r2SCAN+SOC predicts that palladium substituting for gold in Ga<sub>2</sub>AuPt (P-3m1, No. 164) (substituted fraction x = 1/9) (remark: doubtful: it includes the strain energy of another functional's geometry) has an energy of substitution of -0.62 eV.
r2SCAN+SOC predicts that boron substituting for carbon (site 2 of 7) in Sn<sub>2</sub>Si<sub>6</sub>C<sub>7</sub>Ge (Cm, No. 8) (substituted fraction x = 1/14) (remark: doubtful: it includes the strain energy of another functional's geometry) has an energy of substitution of 0.05 eV.